Computed values

transition-state theory on r2SCAN+rVV10 run on amorphous HfO2 with 6.7 OH per nm², tricarbonyl(trimethylenemethane)ruthenium adsorbed on a full inhibitor layer of butylphosphonic acid (bound by BuPO3H2 + OH* → PC4H10O3* + H2O; 3.3 per nm²), 1.19 nm² cell (remark: not checked against measurements; one patch of a glass that a learned potential made; with estimated vibrations) finished: Arrhenius activation energy of molecular desorption (250 °C) = 0.47 eV, log10 of the prefactor of molecular desorption in s⁻¹ (250 °C) = 17.6, log10 of the rate constant of molecular desorption in s⁻¹ (150 °C) = 11.9, log10 of the rate constant of molecular desorption in s⁻¹ (250 °C) = 13.0
transition-state theory on rev-vdW-DF2//r2SCAN+rVV10 run on bare Ru(0001), MoO2Cl2 adsorbed on a full inhibitor layer of ethanol (bound by EtOH → C2H5O* + ½ H2; 5.7 per nm²), less one molecule per cell,, 1.57 nm² cell (remark: not checked against measurements; it binds more strongly between the inhibitors; the adsorbed precursor is ionized, so this holds only at about one per cell; with estimated vibrations) finished: Arrhenius activation energy of molecular desorption (400 °C) = 0.45 eV, log10 of the rate constant of molecular desorption in s⁻¹ (250 °C) = 12.0, log10 of the rate constant of molecular desorption in s⁻¹ (400 °C) = 13.0